Computed values

When Ba2MgCd3 (R-3m, #166) is calculated with r2SCAN+rVV10, the crystal density is 5.81 g cm⁻³, the cohesive energy Ec is 1.98 eV per atom and the D(EF) is 1.057 per eV per atom. When LuCoNi3P2 (Pmn2_1, #31) is calculated with GGA-PBEsol, the crystal density is 9.24 g cm⁻³ and the D(EF) is 0.67 per eV per atom.